First-principles data

| crystal | case | theory | remark | transition level above valence band of Ge (0/-2) [eV] |
|---|---|---|---|---|
| undercoordinated Ge site (one dangling bond, three bonds to Ge) occupied by N instead of Ge near the interface between a film of GeO2 and its Ge(001) substrate | at a depth of 1.4 Å in the Ge from interface 2 | DFT (r2SCAN) | one site in one model; the same calculation in HSE06 missed its lab check | 0.12 |